When Pb hopping along O-Si⁴⁺-O at a Si(110)/SiO2 interface, model A (around 8: Si-O-Si 129° and 153°) at +4.0% strain is calculated with PET-MAD (a learned potential), the E_f (relative to the atom in c-Si) is 2.00 eV and the reaction energy of the hop is -0.751 eV.
When Sb for Ge in plane 3 (site 4, with 4 Si as neighbours) at a contact of amorphous Ni0.50(Si,Ge)0.50 on Si0.5Ge0.5, sample 2 is calculated with r²SCAN, the extra volume due to the impurity atom is 7.83 Å³, the residual energy (dopant removed) is -0.0028 eV and the magnitude of the residual volume change after removing the dopant is 0.049 Å³.